{"compound": "CsRbZn2P2", "space_group": "P-3m1", "system": "(11-20) surface, 8.1 Å film", "method": "HSE06", "γ_surf [J m⁻²]": 0.35}
{"compound": "trigonal ZrGe₂O₆ (101̄0) surface", "space_group": "No. 162", "system": "12.7 Å thin film", "method": "HSE06", "γ_surf [J m⁻²]": 1.57}
{"compound": "cubic cesium potassium chromium bromide Cs₂KCrBr₆ (110) surface", "space_group": "No. 225", "system": "11.8 Å thin film", "method": "SevenNet-0 (machine-learned potential)", "γ_surf [J m⁻²]": 0.11}
{"compound": "monoclinic tantalum niobium molybdenum phosphide TaNbMoP₃ (010) surface", "space_group": "No. 8", "system": "8.2 Å thin film", "method": "PBEsol", "γ_surf [J m⁻²]": 2.71}
{"compound": "Ag8P", "space_group": "I4/mmm", "system": "(110) surface, 12.1 Å film", "method": "HSE06", "remark": "doubtful: it includes the strain energy of another functional's geometry", "γ_surf [J m⁻²]": 0.90}
{"compound": "orthorhombic iron boride FeB (100) surface", "space_group": "No. 63", "system": "5.7 Å thin film", "method": "PET-OMat-S (machine-learned potential)", "γ_surf [J m⁻²]": 3.14}
{"compound": "orthorhombic Y₃Pt intermetallic", "space_group": "No. 62", "system": "(100) face, 10.5 Å thin film", "method": "SOGGA", "remark": "doubtful: it includes the strain energy of another functional's geometry", "γ_surf [J m⁻²]": 1.24}
{"compound": "orthorhombic strontium indium phosphide Sr₃In₂P₄ (001) surface", "space_group": "No. 58", "system": "6.4 Å thin film", "method": "r²SCAN+D4", "γ_surf [J m⁻²]": 1.00}
{"compound": "tetragonal scandium arsenide Sc₂As (001) surface", "space_group": "No. 129", "system": "7.4 Å thin film", "method": "HSE06", "remark": "doubtful: it includes the strain energy of another functional's geometry", "γ_surf [J m⁻²]": 1.16}
{"compound": "trigonal cobalt bismuth oxide Co₂BiO₆ (112̄0) surface", "space_group": "No. 162", "system": "7.3 Å thin film", "method": "r²SCAN", "γ_surf [J m⁻²]": 1.12}
{"compound": "tetragonal magnesium iridium silicide Mg₂IrSi₂ (100) surface", "space_group": "No. 127", "system": "12.4 Å thin film", "method": "HSE12s+SOC", "remark": "doubtful: it includes the strain energy of another functional's geometry", "γ_surf [J m⁻²]": 1.82}
{"compound": "hexagonal tungsten boride WB₄ (101̄0) surface", "space_group": "No. 194", "system": "7.6 Å thin film", "method": "HSE06", "remark": "doubtful: it includes the strain energy of another functional's geometry", "γ_surf [J m⁻²]": 3.17}
{"compound": "trigonal PdNiSn₂ intermetallic", "space_group": "No. 164", "system": "(101̄0) face, 3.5 Å thin film", "method": "PBEsol", "γ_surf [J m⁻²]": 1.16}
{"compound": "rhombohedral MoPd₂ intermetallic", "space_group": "No. 166", "system": "(0001) face, 13.5 Å thin film", "method": "HSE06", "remark": "doubtful: it includes the strain energy of another functional's geometry", "γ_surf [J m⁻²]": 0.99}
{"compound": "Y4AlCl5", "space_group": "C2/m", "system": "(010) surface, 3.7 Å film", "method": "r²SCAN+D3(BJ)-ATM", "γ_surf [J m⁻²]": 0.65}
{"compound": "orthorhombic mercury selenide HgSe (100) surface", "space_group": "No. 31", "system": "15.8 Å thin film", "method": "HSE06", "γ_surf [J m⁻²]": -0.23}
{"compound": "tetragonal YNbO₄ (101) surface", "system": "9.3 Å thin film", "method": "PBEsol", "γ_surf [J m⁻²]": 1.11}
{"compound": "fluorite-type AuGa₂ (111) surface", "system": "7.0 Å thin film", "method": "PET-MAD-S 1.6 (machine-learned potential)", "γ_surf [J m⁻²]": 0.77}
{"compound": "Al3B2As5", "space_group": "R3m", "system": "(11-20) surface, 7.5 Å film", "method": "PBEsol", "γ_surf [J m⁻²]": 0.62}
{"compound": "U2PN2", "space_group": "P-3m1", "system": "(11-20) surface, 7.5 Å film", "method": "PET-OMat-S (machine-learned potential)", "γ_surf [J m⁻²]": 1.47}
{"compound": "monoclinic ZrTi₄Ir intermetallic", "space_group": "No. 12", "system": "(100) face, 12.1 Å thin film", "method": "HSE03", "remark": "doubtful: it includes the strain energy of another functional's geometry", "γ_surf [J m⁻²]": 2.39}
{"compound": "ScVFe2", "space_group": "P4/mmm", "system": "(110) surface, 8.2 Å film", "method": "WC", "remark": "doubtful: it includes the strain energy of another functional's geometry", "γ_surf [J m⁻²]": 2.42}
{"compound": "hexagonal Sc₂NS (112̄0) surface", "space_group": "No. 194", "system": "6.6 Å thin film", "method": "optPBE-vdW", "remark": "doubtful: it includes the strain energy of another functional's geometry", "γ_surf [J m⁻²]": 1.73}
{"compound": "tetragonal cadmium arsenide CdAs₂ (001) surface", "space_group": "No. 92", "system": "10.3 Å thin film", "method": "PBEsol", "γ_surf [J m⁻²]": 0.34}